Calculated properties

crystal, symmetry, system, functional, remark, formation energy [eV]
Sr2CaMoN4, "Pmn2_1, #31", "neutral Sr interstitial, pure-element reservoirs, 32-atom supercell", HSE06, -, 2.37
Mg2Ag5Cu, "Pbam, #55", "neutral Mg interstitial, pure-element reservoirs, 32-atom supercell", PET-MAD-S 1.6 (machine-learned potential), doubtful: a label or description may not fit the structure that was computed, 1.65
V4GeSiN2, "P-6m2, #187", "neutral vanadium-site vacancy (site 2 of 2), pure-element reservoirs, 32-atom supercell", r²SCAN, -, 1.12
AuInSn, "Cm, #8", "neutral Sn interstitial, pure-element reservoirs, 36-atom supercell", r²SCAN, -, 1.95
Mg9LaRh3, "P-1, #2", "neutral Rh-on-Mg antisite defect (next to 8 Mg and 2 Rh), pure-element reservoirs, 26-atom supercell", HSE06, doubtful: it includes the strain energy of another functional's geometry, -1.00
NbMoSeTe3, "P3m1, #156", "neutral Mo-on-Se antisite defect, pure-element reservoirs, 24-atom supercell", rVV10, -, 4.15
CuCr5Se8, "I-4m2, #119", "neutral Se-site vacancy (next to 3 Cr and 1 Cu), pure-element reservoirs, 28-atom supercell", r2SCAN+rVV10, doubtful: it includes the strain energy of another functional's geometry, 2.59
KCdCO3F, P-6c2, "neutral Cd vacancy, 42-atom cell, from the pure elements", optB88-vdW, doubtful: it includes the strain energy of another functional's geometry, 5.16
TaNi, P4/mmm, "neutral Ni vacancy, 32-atom cell, Ni-rich", BEEF-vdW, doubtful: it includes the strain energy of another functional's geometry, 2.22
Ba4ScBi3O12, Im-3m, "neutral O vacancy (next to 2 Bi), 40-atom cell, from the pure elements", HSE06, doubtful: it includes the strain energy of another functional's geometry, 1.08
Y2Sc3InN6, "P2/m, #10", "neutral N-site vacancy (next to 1 In, 3 Sc and 2 Y), pure-element reservoirs, 24-atom supercell", PET-OMAD-S+D3(BJ) (machine-learned potential), -, 3.16
Mo5RuIrAl, "Pmm2, #25", "neutral Ir-on-Ru antisite defect, pure-element reservoirs, 32-atom supercell", r2SCAN-L, doubtful: it includes the strain energy of another functional's geometry, -0.10
Cs2PbPdCl6, "Fm-3m, #225", "neutral O at an interstitial site, pure-element reservoirs, 40-atom supercell", PBEsol, -, 0.87
LaIr2Al3, "Cmcm, #63", "neutral Al-on-La antisite defect, pure-element reservoirs, 24-atom supercell", HSE06, doubtful: it includes the strain energy of another functional's geometry, 2.92
La2Ru3Ni, "R-3m, #166", "neutral Ni-site vacancy, pure-element reservoirs, 24-atom supercell", HSE06, doubtful: it includes the strain energy of another functional's geometry, 1.53
TiSiO4, F-43m, "neutral Li interstitial, 24-atom cell, from the pure elements", r2SCAN+D3(BJ), -, 1.07
SnSi3Ge4, "Pm, #6", "neutral Sn-site vacancy (site 2 of 2), pure-element reservoirs, 32-atom supercell", r²SCAN, doubtful, 2.08
Mo4C3, "R3m, #160", "neutral Mo-site vacancy (site 2 of 4), 28-atom supercell, Mo-rich conditions", r²SCAN, -, 2.03
GaAl3PAs3, "P3m1, #156", "neutral P-on-Ga antisite defect, pure-element reservoirs, 32-atom supercell", LDA, doubtful: it includes the strain energy of another functional's geometry, 2.16
Ga8P6AsSb, "Amm2, #38", "neutral Ga-on-P antisite defect (site 3 of 3), pure-element reservoirs, 32-atom supercell", LDA, doubtful: it includes the strain energy of another functional's geometry, 1.80
TiFeSi, "P-62m, #189", "neutral Ti-site vacancy, pure-element reservoirs, 27-atom supercell", PBEsol, -, 2.97
BaZn2GaP, I4mm, "neutral Ga-on-Zn antisite, 25-atom cell, from the pure elements", WC, doubtful: it includes the strain energy of another functional's geometry, -0.01
Zr2PdSb3, "P-4m2, #115", "neutral Pd-site vacancy, pure-element reservoirs, 24-atom supercell", LDA, doubtful: it includes the strain energy of another functional's geometry, 1.27
SrCa3Sn4O12, "Pm, #6", "neutral O-site vacancy (site 3 of 8), pure-element reservoirs, 40-atom supercell", TM, doubtful: it includes the strain energy of another functional's geometry, 4.51
Ca2Pt4AgGa3, "P-4m2, #115", "neutral Pt-site vacancy (site 1 of 3), pure-element reservoirs, 30-atom supercell", MS-B86bl, doubtful: it includes the strain energy of another functional's geometry, 2.02
NiCu2Al2, "R3m, #160", "neutral Al-on-Cu antisite defect (next to 3 Al, 6 Cu and 3 Ni), pure-element reservoirs, 35-atom supercell", PBEsol, -, -0.84
NaIrS2, "R-3m, #166", "neutral Na-site vacancy, pure-element reservoirs, 28-atom supercell", r²SCAN, -, 2.12
MgSn2ZnO4, "Pm, #6", "neutral Zn-site vacancy, pure-element reservoirs, 32-atom supercell", r2SCAN+D3(BJ), -, 2.21
InTaO4 (indium tantalate), "Pnc2, #30", "neutral Ta-on-In antisite defect, pure-element reservoirs, 24-atom supercell", PBEsol, doubtful, -0.90
Ti2WMoTe8, "Pmm2, #25", "neutral Li at an interstitial site, pure-element reservoirs, 24-atom supercell", r²SCAN, doubtful: it includes the strain energy of another functional's geometry, -1.32
Hg5SSeTe3, Cm, "neutral S-on-Te antisite (site 2 of 3), 30-atom cell, from the pure elements", optPBE-vdW, -, -0.14
Mo2SSe2Te, -, "neutral Se-site vacancy (site 1 of 2) in a sheet, pure-element reservoirs, 36-atom supercell", PET-MAD-S 1.6 (machine-learned potential), -, 2.70